Computed values

When Zn(BF4)2 [C2/c, No. 15] is calculated with r²SCAN+rVV10, the cv at 298 K is 0.788 J/(g K).
When EuHfS3 [Pnma, No. 62] (at 600 K) is calculated with r2SCAN, the wavenumber below which vibrational modes carry 50% of the heat current is 45 cm^-1 and the wavenumber below which vibrational modes carry 90% of the heat current is 127 cm^-1.
When electrons as charge carriers in BaCuAs [P6_3/mmc, No. 194] is calculated with r²SCAN+SOC (remark: The undoped crystal's own electrons and holes change the coefficient by 10 μV/K or more up to 10²⁰ per cm³ at 300 K, up to 10²⁰ at 600 K and up to 10²¹ at 900 K, and the second set's often at heavier doping and lower temperature too. Those values, of which some even have their sign reversed, hang on the overlap, and on giving electrons and holes the same relaxation time. r2SCAN can close a real gap. HSE06 gives these bands a gap of 0.10 eV), the maximum power factor divided by relaxation time at room temperature is 4.0 ×10¹⁰ W/(m K² s), the maximum power factor divided by relaxation time at 600 K is 15 ×10¹⁰ W/(m K² s) and the maximum power factor divided by relaxation time at 900 K is 29 ×10¹⁰ W/(m K² s).
We ran HSE06+SOC on electrons as charge carriers in Ba2Ca2Sb2S [I4/mmm, No. 139] and found that its maximum power factor divided by relaxation time at room temperature is 2.8 ×10¹⁰ W/(m K² s), its maximum power factor divided by relaxation time at 600 K is 7.7 ×10¹⁰ W/(m K² s) and its maximum power factor divided by relaxation time at 900 K is 13 ×10¹⁰ W/(m K² s).